First-principles data

- MgNiPt<sub>2</sub> in No. 123, alternating spin-up and spin-down (100) planes: GGA-PBEsol (remark: doubtful) largest spin moment on one atom 0.494 μB
- C<sub>10</sub>H<sub>24</sub>Cu<sub>2</sub>N<sub>4</sub>O<sub>8</sub> in No. 2, at 0.5 GPa: HISS (remark: not the ground state) largest spin moment on one atom 0.749 μB
- SrMnSn in P4/nmm: GGA-PBEsol largest spin moment on one atom 3.616 μB
- tetragonal rutile vanadium(IV) oxide, ferromagnetic alignment: PBEsol+SOC largest spin moment on one atom 1.011 μB, largest orbital moment on one atom, in size 0.022 μB
- plutonium(III) fluoride in No. 194: HISS largest spin moment on one atom 4.468 μB
- Cs2MnF2I4 in I4/mmm: HSE largest spin moment on one atom 3.515 μB
- TaMnCo2 in P4/mmm, spins up-up-down: LDA largest spin moment on one atom 1.389 μB
- ClEuF in No. 129, +2% [001] uniaxial strain: TASK largest spin moment on one atom 6.630 μB